DFT results

Compound, Symmetry, System, Method, Calculated energy band gap [eV]
SrMnIrAs2, "F222, No. 22", -0.8% uniaxial strain along [001], GGA-PBEsol, 0.00
C2N2S2Se, "Pnma, No. 62", +1.2% biaxial strain in the (001) plane, HISS, 3.72